LDA gives Al4As2PSb [No. 160] (uniaxial strain ε = +1% along [0001]) a mean atomic volume of 23.5 A^3/atom.

SevenNet-l3i5 (machine-learned potential) gives Sb3Sn [No. 166] a mean atomic volume of 31.7 A^3/atom.